Computed values

At the r2SCAN meta-GGA level, Sn4As3 [R-3m] shows a phonon energy ħω below which 50% of the resistivity ρ(77 K) arises of 10 meV. According to PBEsol+SOC, rock-salt ScBi [Fm-3m] has a phonon energy ħω below which 50% of the resistivity ρ(77 K) arises of 8.6 meV. At the PBEsol+SOC level, Pt3In7 [Im-3m, cubic] shows a phonon energy ħω below which 50% of the resistivity ρ(77 K) arises of 9.2 meV. At the r2SCAN meta-GGA level, ordered Hf0.25Ti0.75N [Pm-3m, cubic] shows a phonon energy ħω below which 50% of the resistivity ρ(77 K) arises of 19 meV. According to PBEsol+SOC, Mg2Rh4GaSn [P4/mmm, tetragonal] has a phonon energy ħω below which 50% of the resistivity ρ(77 K) arises of 16 meV. At the PBEsol+SOC level, fluorite-type PtGa2 shows a phonon energy ħω below which 50% of the resistivity ρ(77 K) arises of 6.3 meV. At the r2SCAN meta-GGA level, In4As3S [I-42m] shows a phonon energy ħω below which 50% of the resistivity ρ(77 K) arises of 6.4 meV. At the r2SCAN meta-GGA level, silver subfluoride (Ag2F) shows a phonon energy ħω below which 50% of the resistivity ρ(77 K) arises of 10 meV. At the r2SCAN meta-GGA level, La4Ni2Rh [Fdd2, orthorhombic] shows a phonon energy ħω below which 50% of the resistivity ρ(77 K) arises of 6.7 meV. According to r2SCAN meta-GGA, Zr5Ga3O [P63/mcm, hexagonal] has a phonon energy ħω below which 50% of the resistivity ρ(77 K) arises of 9.7 meV. At the r2SCAN meta-GGA level, LaNi2In2 [C2/m, monoclinic] shows a phonon energy ħω below which 50% of the resistivity ρ(77 K) arises of 10 meV. According to r2SCAN meta-GGA, TmCoSi2 [Cmcm, orthorhombic] has a phonon energy ħω below which 50% of the resistivity ρ(77 K) arises of 13 meV. According to PBEsol+SOC, 1T-cobalt ditelluride has a phonon energy ħω below which 50% of the resistivity ρ(77 K) arises of 10 meV. According to r2SCAN meta-GGA, Cu4Ge [I4/m, tetragonal] has a phonon energy ħω below which 50% of the resistivity ρ(77 K) arises of 14 meV. According to r2SCAN meta-GGA, face-centered cubic metallic lead has a phonon energy ħω below which 50% of the resistivity ρ(77 K) arises of 4.6 meV. At the r2SCAN meta-GGA level, copper ditelluride [Pa-3, cubic] shows a phonon energy ħω below which 50% of the resistivity ρ(77 K) arises of 7.9 meV.